Calculated properties

[r²SCAN+rVV10] free-standing rutile (P42/mnm) GeO2(110) slab with 4 cation layers, double-sided adsorption, 4 HF per side per (2×1) cell of 36 Å² (remark: not checked against measurements): mean F–cation distance for F atoms bonded to 1 cation at the surface = 1.81 Å, mean Bader charge on surface fluorine atoms coordinated to 1 cation = -0.74 e, mean Bader charge on FH at the surface with no bonds to cations = -0.01 e, average metal–oxygen bond distance for surface O bonded to 3 cations = 1.89 Å, mean Bader charge qB of μ_3-O at the surface = -1.29 e, ⟨dM–OH⟩ for surface μ_2-OH = 1.89 Å